Calculated properties

Calculations on UOIBr (Pc) with r2SCAN+rVV10 shifted to the HSE06 gap yield a calculated excess of the optical onset over the energy gap of 0.00 eV, a photon energy at which the direct absorption coefficient reaches 10 μm⁻¹ of 2.06 eV, an optical absorption coefficient for vertical transitions at a wavelength of 589 nm of 15 per μm and an ideal solar conversion efficiency of a 0.5 micron thick PV cell without phonon-assisted absorption of 26.2 %.